amorphous SiO2 with 4.1 OH/nm², 3-hexyne adsorbed, 1.45 nm² cell, gas at 10 Pa
functional: transition-state theory on optB88-vdW//r²SCAN+rVV10
remark: not checked against measurements; one patch of a glass that a learned potential made; the slab has a lower form
log10 θ_eq of the intact molecule at 250 °C, neglecting reactions: -3.4

a-Si3N4 with 4.3 NH2/nm² and 4.3 NH/nm², tetrakis(tert-butoxo)hafnium adsorbed on a full inhibitor layer of acetylacetone (enol) (bound by Hacac + NH2* → C5H7O2* + NH3; 3.4 per nm²), less one molecule per cell,, 1.16 nm² cell, gas at 10 Pa
functional: transition-state theory on ωB97M-V//r²SCAN+rVV10
remark: not checked against measurements; crowded by its periodic images; one patch of a glass that a learned potential made; the slab has a lower form; with estimated vibrations
log10 θ_eq of the intact molecule at 250 °C, neglecting reactions: -5.0